{"compound": "Rh8Zn5B4", "space_group": "Cmmm", "system": "DFT-r2SCAN optimised structure, c0 < a0 < b0", "method": "DFT (PBEsol)", "a-axis ρ₀λ figure of merit in the constant-mean-free-path approximation [×10⁻¹⁶ Ω m²]": 21.0, "b-axis ρ₀λ figure of merit in the constant-mean-free-path approximation [×10⁻¹⁶ Ω m²]": 33.7, "(ρ₀λ)_c, constant mean free path [×10⁻¹⁶ Ω m²]": 12.2, "ρλ product (constant mean free path, from the direction-averaged conductivity) [×10⁻¹⁶ Ω m²]": 18.8}
{"compound": "CaPtAl", "space_group": "Pnma", "system": "r2SCAN structure, axes b < a < c", "method": "DFT (PBEsol)", "a-axis ρ₀λ figure of merit in the constant-mean-free-path approximation [×10⁻¹⁶ Ω m²]": 17.4, "b-axis ρ₀λ figure of merit in the constant-mean-free-path approximation [×10⁻¹⁶ Ω m²]": 10.1, "(ρ₀λ)_c, constant mean free path [×10⁻¹⁶ Ω m²]": 33.2, "ρλ product (constant mean free path, from the direction-averaged conductivity) [×10⁻¹⁶ Ω m²]": 16.0}
{"compound": "LaCoAl4", "space_group": "Pmma", "system": "r²SCAN geometry, b < c < a setting", "method": "hybrid DFT (HSE06)", "a-axis ρ₀λ figure of merit in the constant-mean-free-path approximation [×10⁻¹⁶ Ω m²]": 75.4, "b-axis ρ₀λ figure of merit in the constant-mean-free-path approximation [×10⁻¹⁶ Ω m²]": 103, "(ρ₀λ)_c, constant mean free path [×10⁻¹⁶ Ω m²]": 65.9, "ρλ product (constant mean free path, from the direction-averaged conductivity) [×10⁻¹⁶ Ω m²]": 78.6}
{"compound": "Zr3Al2", "space_group": "P42/mnm", "system": "r2SCAN-optimized geometry", "method": "DFT (r2SCAN)", "a-axis ρ₀λ figure of merit in the constant-mean-free-path approximation [×10⁻¹⁶ Ω m²]": 23.6, "(ρ₀λ)_c, constant mean free path [×10⁻¹⁶ Ω m²]": 10.7, "ρλ product (constant mean free path, from the direction-averaged conductivity) [×10⁻¹⁶ Ω m²]": 16.9}
{"compound": "L12 Zr3Al", "method": "DFT (PBEsol)", "remark": "not checked against measurements", "ρ₀λ product (constant mean free path approximation) [×10⁻¹⁶ Ω m²]": 14.4}
{"compound": "Zr2Ni3Si4", "space_group": "Cmce", "system": "r2SCAN structure, axes a < c < b", "method": "LAK", "a-axis ρ₀λ figure of merit in the constant-mean-free-path approximation [×10⁻¹⁶ Ω m²]": 15.0, "b-axis ρ₀λ figure of merit in the constant-mean-free-path approximation [×10⁻¹⁶ Ω m²]": 38.8, "(ρ₀λ)_c, constant mean free path [×10⁻¹⁶ Ω m²]": 19.8, "ρλ product (constant mean free path, from the direction-averaged conductivity) [×10⁻¹⁶ Ω m²]": 21.0}
{"compound": "Li9Al4", "space_group": "C2/m", "system": "r²SCAN geometry, b < c < a setting", "method": "hybrid DFT (HSE06)", "ρλ product (constant mean free path, from the direction-averaged conductivity) [×10⁻¹⁶ Ω m²]": 21.6}
{"compound": "LuNi4Sn", "space_group": "F-43m", "system": "r2SCAN-optimized geometry", "method": "DFT (PBEsol)", "ρ₀λ product (constant mean free path approximation) [×10⁻¹⁶ Ω m²]": 15.8}